Q: What does PBEsol + Boltzmann transport with a constant mean free path give for the Y-Mg-Cu compound YMg₂Cu₉ (P6₃/mmc) (crystal structure from r2SCAN) (remark: the same calculation in r2SCAN missed its lab check; so anisotropic that a polycrystal's value can lie far from the mean)?
A: The ordinary Hall effect (OHE) coefficient in a weak a-axis magnetic field at 295 K (negative for electrons) is 2.21 ×10⁻¹⁰ m³/C, the ordinary Hall coefficient R0 in the low-field limit (T = 295 K, H ∥ c, negative for electrons) is -1.91 ×10⁻¹⁰ m³/C and the ordinary RH at 295 K (low-field limit, directional average, negative if electron-like) is 0.840 ×10⁻¹⁰ m³/C.